Compound	Space group	System	Method	Result
zinc-blende GaP	F-43m	W on Ga's site	DFT-HSE06	nearest-neighbor W-P distance (charge state +1) 2.35 Å; W displacement from the ideal lattice site, charge state +1 0.06 Å; nearest-neighbor W-P distance (charge state 0) 2.33 Å; W displacement from the ideal lattice site, charge state 0 0.01 Å; nearest-neighbor W-P distance (charge state -1) 2.31 Å; W displacement from the ideal lattice site, charge state -1 0.02 Å
ordered InAs$_{0.25}$P$_{0.75}$	P$\bar{4}$3m	tungsten interstitial defect ($\mathrm{W_{i}}$), an ordered alloy	DD-RSH-CAM	nearest-neighbor W-P distance (charge state +4) 2.37 Å; nearest-neighbor W-P distance (charge state +3) 2.40 Å; nearest-neighbor W-P distance (charge state +2) 2.44 Å; nearest-neighbor W-P distance (charge state +1) 2.52 Å